DFT results

amorphous Al2O3 with 7.2 OH per nm², N atom (bonded to 2 C and Mo) of intact adsorbed Mo(NtBu)2(NMe2)2, coverage 0.45 per nm² / r²SCAN+rVV10 (remark: one small patch, and a learned potential made the glass; the surface is metastable, as it has a lower form; at best metastable, as a reacted form is lower; a bond of the surface opens) / shortest bond length N-C: 1.45 Å / longest bond length N-C: 1.46 Å / bond length N-Mo: 1.94 Å / height above the adsorbate-free surface's top heavy atom: 0.3 Å
(10-10) surface of AlN with one NH$_2$ group bound to each outermost aluminum atom and one hydrogen atom to each outermost nitrogen atom, N atom (in C6H18N3Sn; bonded to 2 C and Sn; one of 2 alike) of the adsorbed product of the step N-H* + Sn(NMe2)4 → N-Sn(NMe2)3* + HNMe2, coverage 1.08 × 10¹⁴ cm⁻² / r²SCAN+rVV10 (remark: the product may have lower forms) / shortest bond length N-C: 1.44 Å / longest bond length N-C: 1.45 Å / bond length N-Sn: 2.09 Å / height above the adsorbate-free surface's top heavy atom: 2.6 Å